Calculated properties

According to r²SCAN, the silver-vacancy pair (Ag_{Cd}–V_{Te}) in CdTe has a metastable trap level Et − Ev (1-/0) of 0.42 eV.